Formula & Space group & Case & Method & Nearest-neighbor distance averaged over all atoms [Å] & Minimum first-shell distance around Bi [Å] & Maximum first-shell bond length around bismuth [Å] \\
\hline
orthorhombic bismuth metasilicate & Cmc2₁, orthorhombic & +1.2% [001]/[010] shear strain & r2SCAN & 1.892 & 2.161 & 2.576 \\